Calculations on F diffusion along the coincidence interface of Cu(111) with bcc Ta(110) (matched at 14:10 surface cells, rotated by 10.2°, Ta strained by 3.1% and -2.7%) with DFT (PBEsol) (remark: the same calculation in r2SCAN missed its lab check; an idealized interface) yield an energy of substitutional F relative to the lowest-energy F configuration there of 0.40 eV, an energy of substitutional F paired with an Cu-site vacancy, relative to the lowest-energy F state there of 0.27 eV and a ΔE(F_i) relative to the most stable F state there of 0.00 eV.